DFT results

TaNiAl2 in I-4m2, +3% uniaxial strain along [110], other dimensions held by PW91 => electronic DOS in a window of about ±0.2 eV centered on the Fermi energy 0.766 states/eV per atom, mean carrier speed at the Fermi energy 3.133 10⁵ m/s
IrCoPtSi6 in P3m1, pressure: 4.5 GPa by PBE => electronic DOS in a window of about ±0.2 eV centered on the Fermi energy 0.253 states/eV per atom
Cd4SSeTe2 in P4/mmm by PBE => electronic DOS in a window of about ±0.2 eV centered on the Fermi energy 0.273 states/eV per atom
Cd3SeTe2 in P-3m1, pressure: 4.5 GPa by PBEsol => electronic DOS in a window of about ±0.2 eV centered on the Fermi energy 0.333 states/eV per atom
Ta2W3CN4 in Amm2, +1% [001] uniaxial strain by PBEsol => electronic DOS in a window of about ±0.2 eV centered on the Fermi energy 0.329 states/eV per atom, strain-induced change in total energy 1.905 meV atom⁻¹, axial stress under uniaxial loading (tensile positive) 5.928 GPa
NbSeF2 in P4/mmm, at the lattice parameters of NbSF2 by SCAN => electronic DOS in a window of about ±0.2 eV centered on the Fermi energy 0.516 states/eV per atom, mean carrier speed at the Fermi energy 4.752 10⁵ m/s
FeNiP2Br2 in Pm, under biaxial strain of -3.6% in the (001) plane by PBEsol => electronic DOS in a window of about ±0.2 eV centered on the Fermi energy 0.595 states/eV per atom, strain-induced change in total energy 20.80 meV atom⁻¹, average in-plane stress (σxx + σyy)/2 (tensile > 0) -5.856 GPa
ReSeTe, 2D sheet, at the lattice parameters of WSeTe by PBE => electronic DOS in a window of about ±0.2 eV centered on the Fermi energy 1.311 states/eV per atom